First-principles data

Ta2N (space group P-31m), dissolved Mo, rich limits set by the pure elements or spontaneous vacancies, ignoring other compounds | RPBE on r2SCAN geometries (remark: the same calculation in r2SCAN missed its lab check) | equilibrium activation energy for diffusion by the Ta vacancy mechanism, relative to its most stable site (Ta-rich limit): 5.45 eV | activation energy for Ta-vacancy-mediated diffusion at equilibrium under N-rich conditions, referenced to the most stable site: 4.28 eV